Computed values

orthorhombic ZnCd2O3 (space group Imm2, #44) / HSE06 with spin–orbit coupling / n_i at 900 K 2.8e+16 per cm³